{"formula": "W4OsC3", "sg": "R-3m", "xc": "r2SCAN", "cell volume per atom [Å^3/atom]": 12}